{"compound": "gaseous AsO2F⁺", "system": "doublet, cation of: fluorodioxoarsenic", "method": "ωB97X-D3(BJ)", "shortest center-to-ligand As-O distance [Å]": 1.570, "max. central atom-ligand distance d(As-O) [Å]": 1.718, "As–F distance [Å]": 1.649, "smallest F–As–O valence angle [°]": 102, "largest F–As–O bond angle [°]": 128, "oxygen–arsenic–oxygen angle [°]": 130}